First-principles data

Mg3AgAu12 (P4/mmm) was studied in r2SCAN meta-GGA, where its average Bader charge of Mg equals 1.65 e, its average Bader charge of Ag equals 0.27 e and its average Bader charge of Au equals -0.44 e.
AgCaCu4 (F-43m) was studied in r2SCAN meta-GGA, where its Ca 3d partial density of states at the Fermi level per eV per Ca atom equals 0.43, its Cu 3d partial density of states at the Fermi level per eV per Cu atom equals 0.13 and its Ag 4d partial density of states at the Fermi level per eV per Ag atom equals 0.026.